Compound & System & Method & Remark & Result \\
\hline
amorphous In-Ga-Zn oxide (In:Ga:Zn = 1:3:6) & O atom (bonded to 2 Ga and 1 Zn; 3.48 Å from the defect) at an O vacancy holding one H (charge +1; as H on metal; the missing O was bonded to 1 Ga and 3 Zn; nearest metals Zn at 1.7 Å, Zn at 2.1 Å, Ga at 2.7 Å, Zn at 2.7 Å and Ga at 3.5 Å) & r2SCAN meta-GGA & not checked against measurements; a learned potential made the glass; without the cell's charged background, about 0.2 eV higher per unit of positive charge; with the core hole its sign may differ & initial-state O 1s core-level binding energy shift relative to the O average in the defect-free film -0.22 eV; ΔE$_{B}$(O 1s, initial state) with respect to the same site in the defect-free cell -0.06 eV \\
polar-oriented Al$_{0.25}$Ga$_{0.75}$N with SiO$_{2}$ overlayers & N atom (bonded to 1 Al at 1.79 Å and 2 Ga at 1.84 to 1.85 Å; 0.0 Å from the defect's centre; 1.0 Å into the Al0.25Ga0.75N from the interface at the N face (000-1) of Al0.25Ga0.75N) at an N dangling bond (backed by two Ga and one Al) (charge -1; 1.0 Å into the Al0.25Ga0.75N from the interface at the N face (000-1) of Al0.25Ga0.75N) in a stack & PBEsol ΔSCF on HSE06 geometries & atoms' shifts narrowly missed their lab check; one small model of the interface & shift in the nitrogen 1s core-electron binding energy from its mean inside the pristine Al$_{0.25}$Ga$_{0.75}$N -1.83 eV; initial-state contribution to the N 1s core-level shift relative to the mean line position inside defect-free Al$_{0.25}$Ga$_{0.75}$N -2.03 eV; final-state contribution to the N 1s binding-energy shift relative to the mean line inside defect-free Al$_{0.25}$Ga$_{0.75}$N 0.20 eV \\